Simulation summary

[r²SCAN] CoPt₂In₃ in P-3m1 (remark: doubtful): formation energy per atom = -0.3 eV/atom
[LDA] Cu2CdHfSe4 in P1 (remark: doubtful: it includes the strain energy of another functional's geometry): formation energy per atom = -0.5 eV/atom
[RPA@r2SCAN] Nb₂CSTe in P3m1: formation energy per atom = -0.8 eV/atom
[rVV10] CdCoSe₂ in P-4m2 (remark: not the ground state): formation energy per atom = 0.0 eV/atom
[PBEsol] ordered Sn₀.₂₅Ge₀.₇₅Se₀.₇₅Te₀.₂₅ in Amm2: formation energy per atom = -0.3 eV/atom
[r²SCAN] Ga₆AsSb₅ in C222: formation energy per atom = -0.3 eV/atom
[SevenNet-0 (machine-learned potential)] FePt₂Ag in P4/mmm: formation energy per atom = -0.1 eV/atom
[PBEsol] Ti₂WHf₃ in P4/mmm: formation energy per atom = 0.1 eV/atom
[SOGGA11] Na₄UO₅ in I4/m: formation energy per atom = -1.9 eV/atom; vs measured: formation enthalpy = -2456.6 kJ/mol (298.15 K, weighted average, selected value, solution calorimetry)
[WC] CdPb4Se5 in I4/mmm (remark: doubtful: it includes the strain energy of another functional's geometry): formation energy per atom = -0.5 eV/atom
[mBEEF] weberite-type La₃NbO₇ in Pnma (remark: doubtful: it includes the strain energy of another functional's geometry): formation energy per atom = -3.6 eV/atom
[PET-OMat-S (machine-learned potential)] Hf₂TiMo₃C₂ in P3m1: formation energy per atom = -0.2 eV/atom